Calculated properties

At the DFT (LDA) level, ordered CaSe0.5Te0.5 (R3m, rhombohedral) shows a formation energy of -1.6 eV per atom. According to revPBE, TaW2Mo2C5 (P-6m2) (P-6m2 order with 7% unlike pairs) (remark: doubtful: it includes the strain energy of another functional's geometry) has a formation energy of -0.2 eV per atom. At the DFT-PBE level, ordered Ti0.5Zr0.5Te2 (P2/m, monoclinic) (remark: doubtful: it includes the strain energy of another functional's geometry) shows a formation energy of -0.9 eV per atom. At the DFT-PBE level, HfWN (Cm, monoclinic) shows a formation energy of -0.8 eV per atom. According to DFT-PBEsol, Mn4Te3Se (R-3m) (remark: doubtful) has a formation energy of 0.0 eV per atom. According to DFT (LDA), ordered W0.25Mo0.75O2 (Pmm2, orthorhombic) (remark: doubtful: it includes the strain energy of another functional's geometry) has a formation energy of -2.3 eV per atom. At the DFT-PBE level, Li2TaSbO6 (R-3, rhombohedral) shows a formation energy of -2.2 eV per atom. According to DFT-r2SCAN, SnNb2CGe2 (I-4m2, tetragonal) has a formation energy of 0.2 eV per atom. According to DFT (LDA), ordered Sn0.5Si0.5C (P3m1, trigonal) has a formation energy of 0.4 eV per atom. At the LAK level, Li2HgI4 (P-42m, tetragonal) (remark: doubtful: it includes the strain energy of another functional's geometry) shows a formation energy of -1.0 eV per atom. According to PBE+SOC, RbSnI3 (Pm-3m) has a formation energy of -1.0 eV per atom. At the PET-OMat-S (machine-learned potential) level, CoNi3Si8 (R-3m, rhombohedral) shows a formation energy of -0.4 eV per atom. At the rev-vdW-DF2 level, ordered Sn0.4Si0.1Ge0.5 (Imm2, orthorhombic) shows a formation energy of 0.1 eV per atom. At the MACE-MPA-0 (machine-learned potential) level, LaYbTi2O6 (P4/mmm, tetragonal) shows a formation energy of -3.4 eV per atom. At the DFT-PBEsol level, Ta5WC6 (C2/m) shows a formation energy of -0.5 eV per atom. At the PBE+U level, LiSbVO4 (P4_322, tetragonal) shows a formation energy of -2.1 eV per atom. At the DFT-PBEsol level, ordered Na0.5Li0.5BiO3 (R32, rhombohedral) shows a formation energy of -1.2 eV per atom. At the DFT-r2SCAN level, PbSi5C6 (P31m, trigonal) shows a formation energy of 0.0 eV per atom. At the DFT-PBE level, NbWO5 (I4mm, tetragonal) shows a formation energy of -2.2 eV per atom. At the DFT (LDA) level, ordered Sn0.5Ge0.25Si0.25 (R3m, rhombohedral) shows a formation energy of 0.2 eV per atom. According to SevenNet-0+D3(BJ) (machine-learned potential), Al4TeSe2S (P3m1) has a formation energy of -0.6 eV per atom. At the MACE-MPA-0 (machine-learned potential) level, Ba2SrSn3O9 (P-3m1) shows a formation energy of -2.3 eV per atom. According to rev-vdW-DF2, ordered BaGeS1.5Se1.5 (C2/m, monoclinic) has a formation energy of -1.0 eV per atom. At the PBE+U level, Mg2VAlO5 (Cc, monoclinic) shows a formation energy of -3.0 eV per atom. At the DFT-r2SCAN level, Sn3C2Ge (P63mc) shows a formation energy of 0.7 eV per atom. At the SCAN level, Ga4P2AsSb (Cm) (remark: doubtful: it includes the strain energy of another functional's geometry) shows a formation energy of -0.3 eV per atom. At the DFT-PBE level, GaB2P3 (I-4m2, tetragonal) shows a formation energy of -0.2 eV per atom. At the PBE+U level, Gd2CdP2 (Cmc21) shows a formation energy of -0.9 eV per atom. At the DFT-PBE level, Sc2FeIr5B2 (P4/mbm, tetragonal) shows a formation energy of -0.7 eV per atom. According to MACE-MPA-0+D3(BJ) (machine-learned potential), Ga2Al2GeO8 (C2/m) has a formation energy of -2.5 eV per atom. According to revTPSS, an atomically thin sheet of ZrSSe has a formation energy of -1.5 eV per atom. At the DFT-PBEsol level, NbSi3C2Ge2 (Amm2, orthorhombic) shows a formation energy of 0.3 eV per atom.